When Y2WO6 [P2/c] is calculated with DD-r²SCANH with spin-orbit coupling, the minimum direct energy gap less the fundamental gap with the dielectric-dependent hybrid DD-r²SCANH is 0.00 eV.
When K2NiF4-type Ba₂O₄Zr is calculated with DD-r²SCANH with spin-orbit coupling, the minimum direct energy gap less the fundamental gap with the dielectric-dependent hybrid DD-r²SCANH is 0.17 eV.
When orthorhombic P₁₁Tl₃ [Pbcn] is calculated with DD-r²SCANH with spin-orbit coupling, the minimum direct energy gap less the fundamental gap with the dielectric-dependent hybrid DD-r²SCANH is 0.18 eV.
We ran DD-r²SCANH with spin-orbit coupling on pyrite-type ruthenium disulphide and found that its minimum direct energy gap less the fundamental gap with the dielectric-dependent hybrid DD-r²SCANH is 0.30 eV.